| Formula | Case | Functional | Remark | Decadic logarithm of the barrier-crossing frequency per vacant site in s⁻¹ from the gas at 1 Torr and 25 °C | Decadic logarithm of the barrier-crossing frequency per vacant site in s⁻¹ from the gas at 1 Torr and 250 °C | Decadic logarithm of the barrier-crossing frequency per vacant site in s⁻¹ from the gas at 1 Torr and 600 °C |
|---|---|---|---|---|---|---|
| α-cristobalite SiO2(101) with 4.9 single silanols per nm² | etch step (*CH2)2(*O)SiF + H(g) → (*CH2)2SiF• + *OH (H• breaking the Si-O back bond, from the O side; CH2 in place of two of the site's O neighbours), 1.63 nm² cell | transition-state theory on RPBE//r2SCAN+rVV10 | r2SCAN+rVV10 missed its lab check on barriers; a lower path may exist; semilocal DFT tends to lower or remove radicals' barriers | -24.0 | -11.4 | -4.7 |